formula	case	theory	remark	result
O-terminated TiN(111) with 1 ML O on the sites of the next N layer and H on 1/3 of the O atoms	reaction O-H* + Mo(C6H6)2 → O-Mo(C6H6)(C6H6·H)*, 0.93 nm² supercell	optB88-vdW//r²SCAN+rVV10	not checked against measurements; a structure isn't fully relaxed	adsorbed-product state energy with respect to the isolated reactants (with annealing of the surface) -0.04 eV
Cu(111) (clean surface)	reaction HfCp(NMe2)3 → Hf(C5H5)(NMe2)2* + NMe2* (HfCp(NMe2)3 = (cyclopentadienyl)tris(dimethylamido)hafnium) at a full inhibitor layer of thiophene (bound by thiophene → C4H3S* + ½ H2; 4.7 per nm²), 1.48 nm² supercell	optB88-vdW//r²SCAN+rVV10	not checked against measurements; from a constrained structure, not a true saddle; the inhibitors move aside, over an unknown barrier	ΔE‡ relative to the separated reactants 2.77 eV; activation energy from the adsorbed state 3.59 eV; transition-state destabilization by the inhibitor (positive if raised), inhibited minus uninhibited surface at their respective best sites 3.16 eV
amorphous HfO$_{2}$ surface with an OH density of 6.7 nm⁻²	reaction [C6H6N]* + GaMe3 → Me* + [C6H6N]GaMe2 (GaMe3 = trimethylgallium) at a full inhibitor layer of aniline (bound by aniline + OH* → C6H6N* + H2O; 4.2 per nm²), 1.19 nm² supercell	r²SCAN+rVV10	not checked against measurements; one patch of a glass that a learned potential made	adsorbed-product state energy with respect to the isolated reactants 0.97 eV; energy of the separated products relative to the separated reactants 0.70 eV
amorphous SiO$_{2}$ surface with an OH density of 4.1 nm⁻²	(cyclopentadienyl)tris(dimethylamido)hafnium adsorbed on a full inhibitor layer of (dimethylamino)dimethyl(octyl)silane (bound by SiMe2(nOct)(NMe2) + H* → SiC10H23* + C2H7N; 2.8 per nm²), 1.45 nm² supercell	transition-state theory on optB88-vdW//r²SCAN+rVV10	not checked against measurements; one patch of a glass that a learned potential made; the slab has a lower form; with estimated vibrations	Arrhenius activation energy E$_{a}$,des for desorption of the intact molecule, T = 250 °C 1.33 eV; base-10 logarithm of the rate constant for desorption of the intact molecule in s⁻¹ at 150 °C 3.3; base-10 logarithm of the rate constant for desorption of the intact molecule in s⁻¹ at 250 °C 6.3; base-10 logarithm of the rate constant for desorption of the intact molecule in s⁻¹ at 350 °C 8.4